We ran r2SCAN+rVV10 on Cs3Ho3PuS8 (cesium holmium plutonium sulfide) (space group No. 166) and found that its μ_Pu (excl. 4f moments) is 4.00 μB.

When the Ho-In compound Ho2In (space group No. 194) is calculated with r2SCAN, the μ_In (excl. 4f moments) is -0.04 μB.

We ran r2SCAN on PrCu3Ru4O12 (praseodymium copper ruthenium oxide) (space group No. 204) and found that its μ_Cu (excl. 4f moments) is -0.42 μB, its μ_Ru (excl. 4f moments) is 0.83 μB and its μ_O (excl. 4f moments) is 0.07 μB.

When Cs3PmU2S6 (space group C2/m) is calculated with r2SCAN+rVV10, the μ_Pm (excl. 4f moments) is 0.05 μB and the μ_U (excl. 4f moments) is 2.55 μB.

We ran r2SCAN on perovskite-type DyRh3B and found that its μ_Rh (excl. 4f moments) is 0.18 μB.

When Sm2Fe17H3 (space group R-3m) is calculated with r2SCAN, the μ_Sm (excl. 4f moments) is -0.21 μB.

When Ho6MnTe2 (holmium manganese telluride) (space group No. 189) is calculated with r2SCAN+rVV10, the μ_Mn (excl. 4f moments) is 3.41 μB.

When SmTiGe (samarium titanium germanide) (space group No. 129) is calculated with r2SCAN, the μ_Sm (excl. 4f moments) is 0.18 μB, the μ_Ti (excl. 4f moments) is 0.74 μB and the μ_Ge (excl. 4f moments) is -0.05 μB.

We ran r2SCAN on CrB-type PrGa and found that its μ_Pr (excl. 4f moments) is 0.09 μB.

We ran r2SCAN on the Pr-Cr-Al compound PrCr2Al20 (space group No. 227) and found that its μ_Pr (excl. 4f moments) is 0.03 μB and its μ_Cr (excl. 4f moments) is 1.76 μB.

When the Sm-Mn-Ga compound Sm2MnGa6 (space group No. 225) is calculated with r2SCAN, the μ_Mn (excl. 4f moments) is 3.08 μB and the μ_Ga (excl. 4f moments) is -0.04 μB.

We ran r2SCAN on Ho2CuB4O10 (space group No. 14) and found that its μ_Cu (excl. 4f moments) is 0.68 μB.